Compound & Functional & Remark & Result \\
\hline
WO2Cl2(ads) → WOCl2(ads) + O(ads) on the W(110) surface & rev-vdW-DF2 & the saddle has no imaginary mode on a rigid slab; it probably has a faster way to split; further bonds break past the saddle & W-O bond length in the transition state (breaking bond) 3.09 Å; q_ads(TS), net Bader charge -1.90 e; zero-point vibrational energy correction to the forward reaction barrier -0.02 eV \\
surface reaction W(OH)* + H* → W* + H2O* on the Si-terminated tetragonal WSi2(112) surface & rev-vdW-DF2 & the saddle is only one stage's, and another may be higher; DFT didn't follow the whole path & W-O bond length in the transition state (breaking bond) 2.09 Å; length of the forming O-H bond in the transition state 1.40 Å; transition-state imaginary-mode wavenumber with immobile slab atoms, sign dropped 1430 1/cm; q_ads(TS), net Bader charge 0.01 e; zero-point vibrational energy correction to the forward reaction barrier -0.08 eV \\